Simulation summary

Q: What does PW6B95-D3(BJ)//ωB97X-D3(BJ) give for an intermediate of the gas-phase protolysis W(NH2)3Cl3 + NH3 → W(NH2)4Cl2 + HCl (singlet, whose only reacting bonds are the old H-N and the new W-N) (remark: not checked against measurements)?
A: The H(298 K) − ΣH(free reactants, 298 K) is -23.5 kJ/mol.

Task: estimate the PBEsol on r2SCAN+rVV10 geometries result for a shorted capacitor of polar (Pca21) Hf0.5Zr0.5O2 (001) between W(110) electrodes (8 cation planes thick, ordered alloy, bcc W strained to fit the film, abrupt single-domain model, polarization counted from cubic fluorite, with Hf in place of all the outermost cations at its top interface) (remark: not checked against measurements).
Answer: average electron barrier of the two contacts, poled up minus poled down -0.01 eV and Eup − E_down per unit area 0.02 J/m^2

Task: estimate the r2SCAN-D4//ωB97X-D3(BJ) result for the protolytic elimination of HCl from Nb(OH)Cl4 + H2O to form Nb(OH)2Cl3 in the gas phase (remark: the same calculation in ωB97M-V missed its lab check on activation energies; the saddle lies below the separated products).
Answer: Δ‡H at 298 K (singlet PES, referenced to separated reactants) -6.6 kJ/mol

Task: estimate the r2SCAN+rVV10 with HSE06 band edges result for a substitutional carbon impurity at the antimony site (C_Sb) in BiSbTe3 (P2/m) (chemically ordered alloy) (remark: an unsure finite-size correction; spin-orbit coupling matters here, and is left out; a charge may not be stable; this method missed its lab check).
Answer: transition level ε(1+/0) measured from the VBM 0.25 eV, transition level ε(1+/0) measured down from the CBM 0.35 eV, transition level ε(0/1-) measured from the VBM 0.41 eV and transition level ε(0/1-) measured down from the CBM 0.19 eV

Task: estimate the r2SCAN ΔSCF on r2SCAN+rVV10 geometries result for a surface O atom (bonded to H and Si, and to W of the adsorbate; donating an H bond to O; 0.2 Å below the adsorbate-free surface's top heavy atom) beside intact adsorbed WCl5 on silanol-terminated SiO2 (α-cristobalite, (101) face) with 4.9 single ≡Si–OH sites per nm² (surface coverage 0.61 nm⁻²) (remark: its lab check passed, but had no case like this).
Answer: O 1s binding energy (referenced to the vacuum level of the adsorbate-free surface, calibrated to one measured line) 539.17 eV, ΔBE(O 1s) vs. the substrate peak 1.19 eV, O 1s XPS shift due to initial-state effects, measured from the substrate's own peak 1.41 eV and core-hole screening contribution to the O 1s BE shift relative to the substrate signal -0.22 eV

Q: What does r2SCAN+rVV10 give for a shorted capacitor of polar (Pca21) ZrO2 (111) between Re(0001) electrodes (6 cation planes thick, hcp Re strained to fit the film, abrupt single-domain model, polarization counted from cubic fluorite, at the interface that the polarization points toward) (remark: not checked against measurements)?
A: The number of contacts per unit area between film O and electrode Re atoms is 15.3 per nm², the closest O(film)···Re(electrode) contact is 2.20 Å, the average O(film)–Re(electrode) contact distance is 2.28 Å, the number of contacts per unit area between film Zr and electrode Re atoms is 37.2 per nm², the closest Zr(film)···Re(electrode) contact is 2.81 Å and the average Zr(film)–Re(electrode) contact distance is 3.38 Å.

Task: estimate the optB88-vdW//rev-vdW-DF2 result for the reaction CO2* → CO* + O* on Al/Co-terminated CoAl(110) precovered with 6.6 CO per nm² (periodic surface cell of 0.91 square nanometres) (remark: the same calculation in rev-vdW-DF2 missed its lab check on clean surfaces' barriers; the layer rearranges into a higher form than its reference, and a lower one may exist; any barrier to entering the layer is left out).
Answer: TS energy vs. gas-phase reactant -0.40 eV

Task: estimate the r2SCAN+rVV10 with HSE06 band edges result for C on Zn's site in MgZnSe2 (P-4m2) (an ordered alloy) (remark: a charge may not be stable).
Answer: lowest thermodynamically stable charge state -2 e

Task: estimate the B3LYP-D4/C-PCM result for the second intermediate in the aqueous cleavage of the Si-N bond of SiF3-N(CH3)SiH3 (a cluster model of SiCN) by water (3 further explicit waters, in pure water, associative path; at this point: adduct).
Answer: interatomic distance r(Si-N) for the bond to the departing group 1.988 Å, Si-O bond length (entering group) 1.640 Å and ∠(new ligand–central atom–leaving group) 86 °

Task: estimate the r2SCAN result for an O atom (neighbours Zn at 1.99 Å (which has 4 O), Zn at 2.02 Å (3 O), In at 2.08 Å (4 O), Zn at 2.20 Å (4 O); 2.52 Å from the defect) at an O vacancy holding one H (charge +1; as H on metal; the missing O was bonded to 1 In and 3 Zn; nearest metals Zn at 1.7 Å, In at 1.9 Å, Zn at 2.2 Å, Zn at 2.7 Å and In at 3.3 Å) in amorphous In-Zn oxide (In:Zn = 1:2) (remark: such values missed their lab check; a learned potential made the glass).
Answer: NQCC C_Q for ¹⁷O -2.09 MHz and EFG asymmetry parameter η 0.68

Q: What does TASK give for a V_O carrying 2 extra H atoms near the amorphous SiO2/orthorhombic HfO2(100) interface (0.7 Å deep in the o-phase HfO2, relative to interface 1) (remark: one site in one model; the passivant doesn't stay bonded at the defect; its depth differs with its charge; the same calculation in HSE06 missed its lab check)?
A: The (+4/+2) charge transition level above the VBM of orthorhombic HfO2 is 1.83 eV.

Task: estimate the HSE06 result for Sr/Ta co-substituted Pca2₁ Hf0.5Zr0.5O2 (Sr on 6.25% of cation sites, Ta on 12.5% of cation sites) (fully relaxed, single Hf13Zr13Ta4Sr2O64 SQS).
Answer: mean static dielectric constant at fixed strain 26.8, εaa(0) at fixed strain, a being the long axis 21.0, constant-strain static dielectric constant, b-axis component 30.5 and εcc(0) at fixed strain, c being the polar axis 28.8

Task: estimate the HSE06 on r2SCAN geometries result for an O atom (bonded to 2 In and 1 Zn; 3.77 Å from the defect) at an O vacancy holding two H (charge +2; as one H on metal and a hydroxyl; the missing O was bonded to 2 In and 1 Ga; nearest metals Ga at 1.8 Å, In at 2.0 Å, In at 2.3 Å, In at 3.2 Å and In at 3.5 Å) in amorphous 10:1:1 indium-gallium-zinc oxide (remark: such values missed their lab check; a learned potential made the glass).
Answer: NQCC C_Q for ¹⁷O 4.23 MHz

Task: estimate the HSE06 on r2SCAN geometries result for an In atom (with a share of the trapped electrons; neighbours O at 2.20, 2.20, 2.26, 2.27 and 2.42 Å; nearest metal In at 2.84 Å; 3.72 Å from the defect) at interstitial H (charge -1; as a hydroxyl; nearest metals In at 2.5 Å, In at 2.6 Å, In at 2.7 Å, Ga at 2.8 Å and Ga at 3.1 Å) in amorphous oxide of In and Ga in the atomic ratio 2:1 (remark: such values missed their lab check, which had only other elements; a learned potential made the glass; metals trap two of the electrons, and in HSE06 such forms are almost never as stable as charge +1; includes a lasting rearrangement of the glass; the sign means little, as η is near 1).
Answer: ¹¹⁵In quadrupole coupling C_Q (eQV_zz/h) -226 MHz and EFG asymmetry parameter η 0.91

Task: estimate the HSE06 result for Na on Al's site in wurtzite AlN (P63mc) (net spin 2 μB at charge +2 and 3 μB at charge +1) (remark: the spin is unsure; may be a broken-symmetry spin state).
Answer: transition level ε(2+/1+) measured from the VBM 0.08 eV and transition level ε(2+/1+) measured down from the CBM 5.51 eV

Q: What does r2SCAN on HSE06 geometries give for a nitrogen–yttrium defect pair (N_O–Y_Ge) in quartz-type germania (charge 0, spin 1, about C1 symmetry, nucleus: O with 2 Ge at 1.74 Å, 3.03 Å from the atom with the most spin)?
A: The e²qQ/h for ¹⁷O is -7.37 MHz and the Voronoi spin population of the atom is 0.013 electrons.

Q: What does LAK on r2SCAN geometries give for an O atom (bonded to 1 In and 2 Ga; 2.71 Å from the defect) at an O vacancy holding one H (charge +1; as H on metal; the missing O was bonded to 2 Ga; nearest metals Ga at 1.8 Å, Ga at 2.0 Å, Ga at 2.7 Å, In at 3.3 Å and In at 3.6 Å) in amorphous oxide of In and Ga in the atomic ratio 1:2 (remark: such values missed their lab check; a learned potential made the glass)?
A: The NQCC C_Q for ¹⁷O is 5.01 MHz.

Q: What does HSE06 give for Be on Si's site next to Mg on Si's site in 4H-SiC (P63mc) (on the hexagonal site of Si and the hexagonal site of Si, net spin 2 μB at charge 0 and 1 μB at charge -1, in a metastable form at charge -1) (remark: the spin is unsure; such energies were too low in their lab check)?
A: The vertical luminescence energy for conduction-band electron capture, initial defect charge 0 is 2.12 eV, the vertical optical transition energy for electron ionization at q = -1 is 2.74 eV, the vertical emission energy for radiative hole capture at charge state -1 is 0.40 eV and the vertical excitation energy from the VBM to the defect level, initial charge state 0 is 1.03 eV.

Q: What does RPBE//rev-vdW-DF2 give for the reaction TaF5* → TaF4* + F* on Si-terminated TaSi2(10-12) precovered with 15.7 Si per nm² (1.53 nm² cell) (remark: the layer has a lower arrangement that the search missed; the surface itself rearranges; the layer is metastable)?
A: The TS energy vs. gas-phase reactant is -0.10 eV and the change in transition-state energy from the clean surface, with both energies relative to the gas is -0.80 eV.

Task: estimate the r2SCAN molecular dynamics result for a primary knock-on fluorine atom in aluminium fluoride (α-AlF3 structure, struck atom bonded to 2 Al, 176-atom cell, T = 0 K, recoil about 3° off [-1010] and 78° off the nearest bond vector, passing 0.2 Å from the F atom 3.4 Å ahead).
Answer: maximum kinetic energy of any atom other than the PKA at a recoil energy of 11.9 eV 3.2 eV, maximum kinetic energy of any atom other than the PKA at a recoil energy of 14.3 eV 4.9 eV, maximum kinetic energy of any atom other than the PKA at a recoil energy of 17.2 eV 7.1 eV, maximum kinetic energy of any atom other than the PKA at a recoil energy of 18.8 eV 8.2 eV and maximum kinetic energy of any atom other than the PKA at a recoil energy of 20.6 eV 9.6 eV

Task: estimate the rev-vdW-DF2//r2SCAN+rVV10 result for the reaction Ga(C2H5)3(g) → Ga(C2H5)2* + C2H5* (dissociative adsorption) at the two atoms of one dimer (bare Ge and bare Ge) on otherwise H-saturated Ge(001)(2×1) (2.56 nm² simulation cell) (remark: r2SCAN+rVV10 missed its lab check on barriers).
Answer: Ea from the adsorbed state 0.51 eV, relative energy of the transition state (zero = separated reactants) -0.31 eV, reverse barrier 1.80 eV and energetic span of the reaction path (largest rise from any state to a later one) 0.51 eV

Task: estimate the r2SCAN result for a Zn atom (bonded to 4 O; 3.72 Å from the defect) at interstitial H (charge -1; as a hydroxyl; nearest metals Zn at 2.1 Å, Zn at 2.3 Å, Zn at 2.4 Å, In at 2.5 Å and In at 2.7 Å) in amorphous In-Ga-Zn oxide (In:Ga:Zn = 2:1:3) (remark: not checked against measurements; a learned potential made the glass; the structure isn't a minimum in HSE06; metals trap two of the electrons, and in HSE06 such forms are almost never as stable as charge +1; includes a lasting rearrangement of the glass; without the cell's charged background, about 0.2 eV higher per unit of positive charge; with the core hole its sign may differ).
Answer: Zn 1s XPS binding energy shift (initial-state approximation) referenced to the mean of all Zn sites in the defect-free film -0.45 eV and initial-state Zn 1s core-level shift (CLS) from the same atom's binding energy in the pristine structure -0.01 eV

Task: estimate the HSE06 ΔSCF on r2SCAN+rVV10 geometries result for a C atom (in C2F3O2; bonded to 3 F and C) of reacted CF3COOH (split into C2F3O2 (on Cu) and H (on O)) on bare, unpassivated (111) Cu2O (surface coverage 0.81 nm⁻²) (remark: its lab check passed, but had no case like this; another termination may be more stable; the surface is metastable, as it has a lower form; includes a rearrangement of the slab; other products may be lower; less sure, as electrons probably drifted into a level that the hole pulls down).
Answer: C 1s binding energy (referenced to the vacuum level of the adsorbate-free surface, calibrated to one measured line) 297.32 eV

Task: estimate the r2SCAN ΔSCF on r2SCAN+rVV10 geometries result for a surface Co atom (bonded to 2 H and 9 Co; 0.1 Å above the adsorbate-free surface's top heavy atom) beside the adsorbed product of the step H2 → H* + H* (H2 dissociates at a bond to H) on bare Co(0001) (coverage 1.19 per nm²) (remark: its calibration, in a metal, may not carry over; the product may have lower forms; about the mean of a spin-split line).
Answer: Co 2p3/2 core-level binding energy (CLBE, Fermi-level reference, aligned to one measured peak) 778.37 eV